First-principles data

PET-MAD-S 1.6 (machine-learned potential) predicts that monoclinic Ir$_{2}$RhAl$_{4}$ (P2/m) has a formation energy per atom of -0.92 eV atom⁻¹.